Simulation summary

crystal & symmetry & method & result \\
\hline
CaLa2Ni2 & P4/mbm & DFT-r2SCAN & imaginary part of the interband dielectric function at 3 eV 12; imaginary part of the interband dielectric function at 5 eV 3.7 \\
Ti4CuSnN2 & P-6m2 & DFT-r2SCAN & imaginary part of the interband dielectric function at 0.5 eV 66; imaginary part of the interband dielectric function at 0.75 eV 70; imaginary part of the interband dielectric function at 1 eV 58; imaginary part of the interband dielectric function at 1.25 eV 32; imaginary part of the interband dielectric function at 1.5 eV 20; imaginary part of the interband dielectric function at 2 eV 21 \\
Pt$_{6}$MoNb & Pmm2, No. 25 & DFT-r2SCAN & imaginary part of the interband dielectric function at 0.5 eV 49; imaginary part of the interband dielectric function at 0.75 eV 50; imaginary part of the interband dielectric function at 1 eV 44; imaginary part of the interband dielectric function at 1.25 eV 42; imaginary part of the interband dielectric function at 1.5 eV 38; imaginary part of the interband dielectric function at 2 eV 36 \\
Ta$_{5}$HfC$_{4}$ & C2/m, No. 12 & DFT-r2SCAN & imaginary part of the interband dielectric function at 3 eV 14; imaginary part of the interband dielectric function at 5 eV 11 \\